r2SCAN gives La8Ir3PdAu4 [R-3m] an electrons per atom (filled shells, Pd 4d) of 9.2, a band centre from the Fermi level (filled shells, Pd 4d) of -3.58 eV, an electrons per atom (filled shells, Au 5d) of 9.6 and a band centre from the Fermi level (filled shells, Au 5d) of -4.99 eV.
r²SCAN shifted to the HSE06 gap + SOC gives trigonal Bi2Te2BrCl [P3m1, trigonal] a theoretical onset above band gap of 0.08 eV, an onset of direct absorption at 10 per μm of 1.58 eV, a direct absorption at 589 nm of 19 per μm and an efficiency of an ideal solar cell 0.5 μm thick by direct absorption of 24.1 %.
r2SCAN gives Ti2CrIr2CuAl2 [P-4m2] a largest spin moment within a sphere of 2.55 μB.
r2SCAN gives rhombohedral Ir [R-3m, rhombohedral] a mean Bader basin volume (Ir) of 14.2 Å³.
r²SCAN+rVV10 predicts that C9H6N12S4Zn4 [R3m] has an electron mass (in the ab plane) of 2.0 m_e and an electron mass (along c) of 4.2 m_e.
r2SCAN gives orthorhombic Zn11In3 [Immm, orthorhombic] a colour CIELAB (L*) of 95, a colour CIELAB (a*) of 0.00, a colour CIELAB (b*) of -1 and a colour CIELAB (C*) of 1.
r²SCAN+rVV10 gives rhombohedral KOsCl6 [R-3, rhombohedral] a hole mass (in the ab plane) of 2.0 m_e and a hole mass (along c) of 3.7 m_e.
r2SCAN predicts that hexagonal Hf2Ga [P63/mmc, hexagonal] has a mean interband ε2 from 800 to 2500 nm of 22.
r²SCAN+rVV10 predicts that triclinic C34H28N6O2 [P-1, triclinic] has a mean electron effective mass of 5.90 electron masses.
r2SCAN predicts that Mg3Zn3In8 [Immm] has a colour CIELAB (L*) of 93, a colour CIELAB (a*) of -1, a colour CIELAB (b*) of -2 and a colour CIELAB (C*) of 2.
r2SCAN gives tetragonal Zr2TaC3 [I4/mmm, tetragonal] a states at the Fermi level per eV per atom of its element (Zr 4d) of 0.22, a states at the Fermi level per eV per atom of its element (Ta 5d) of 0.33 and a states at the Fermi level per eV per atom of its element (C 2p) of 0.16.
r2SCAN gives rhombohedral Sc4PdPt2Zn [R-3m, rhombohedral] a states at Fermi level with spin-orbit coupling of 0.58 per eV per atom.